DFT results

## C2 on W(110)
rev-vdW-DF2 results
minimum adsorbate–surface C–W distance: 2.06 Å
d_C–C of the adsorbed species: 1.36 Å